Calculated properties

1. ScAlN2 (space group P3m1), (11-20) surface, 5.0 Å film: DFT-r2SCAN ionization potential 4.36 eV
2. MgC₂(0 0 1) slab (space group I4/mmm, #139), 8.4 Å film: DFT (LDA) ionization potential 7.03 eV
3. CoAg(101̄0) slab (space group P6₃/mmc, #194), 9.2 Å film: DFT-PBEsol calculated band gap 0.00 eV
4. ScAl3N4 (space group P3m1), (11-20) surface, 8.0 Å film: vdW-DF-cx ionization potential 4.86 eV
5. AgCu₃O₂ (space group R3̄m, #166): DFT-PBE electron effective mass 1.32 m_e
6. AlGaP2 (space group P-4m2), neutral Al-on-Ga antisite, 32-atom cell, from the pure elements: r2SCAN+D3(BJ) (remark: doubtful: it includes the strain energy of another functional's geometry) formation energy -0.47 eV
7. SnSiO₄ (space group C222₁, #20): DFT-PBEsol bulk modulus 10 GPa
8. Ti (space group Fm3̄m, #225): DFT-r2SCAN lattice constant a 4.111 Å [experiment: Ti (fcc, Fm-3m): a = 4.02 Å (film, nanostructure, nanocrystalline, initial growth stage, ion-beam sputtered)]
9. Sn2SSe (space group Pmc21), sheet, 2 layers: rev-vdW-DF2 electron effective mass 0.17 m_e
10. CdMg₄ZnO₆ (space group P1, #1): DFT-PBEsol formation energy -2.22 eV/atom
11. TaAsCl (space group R3m, #160), isolated sheet, 2 layers: rev-vdW-DF2 cleavage energy 0.46 J/m2
12. NaLiNb2O6 (space group R3): DFT-PBEsol formation energy -2.64 eV/atom
13. I-AuBr: DFT (LDA) calculated band gap 1.21 eV
14. C49 HfSi2 (space group Cmcm), (001) surface, 7.3 Å film: PW91 (remark: doubtful: it includes the strain energy of another functional's geometry) surface energy 1.50 J/m2
15. Co₄AlFe₃ (space group Im3̄m, #229): DFT-PBE density 7.739 g/cm³, mean distance to the nearest neighbour 2.466 Å, lattice constant a 5.694 Å, mean distance from Fe to its 8 nearest neighbours 2.466 Å, mean distance from Al to its 8 nearest neighbours 2.466 Å
16. W₂MoGe₂Si₄ (space group Imm2, #44): DFT-PBE lattice constant a 3.264 Å, lattice constant b 9.799 Å, lattice constant c 8.005 Å, density 9.356 g/cm³, mean distance to the nearest neighbour 2.615 Å, shortest distance between two atoms 2.582 Å